Computed values

HSE06 on r2SCAN geometries predicts that an O atom (bonded to 1 Ga and 3 Zn; 3.60 Å from the defect) at an O vacancy holding two H (charge +2; as one H on metal and a hydroxyl; the missing O was bonded to 2 Ga and 1 Zn; nearest metals Zn at 1.7 Å, Ga at 1.8 Å, Ga at 3.0 Å, Ga at 3.1 Å and Ga at 3.6 Å) in amorphous Ga-Zn mixed oxide with a molar Ga-to-Zn ratio of 1:1 (remark: such values missed their lab check; a learned potential made the glass; includes a lasting rearrangement of the glass) has an oxygen-17 quadrupolar coupling C_Q of -3.51 MHz.
LAK on r2SCAN geometries predicts that an O atom (bonded to 1 In and 2 Ga at 1.85 to 2.10 Å) in a-InGaZnO (In:Ga:Zn = 1:2:1) (defect-free, melt-quenched sample 6) (remark: such values missed their lab check; a learned potential made the glass) has an oxygen-17 quadrupolar coupling C_Q of 6.58 MHz.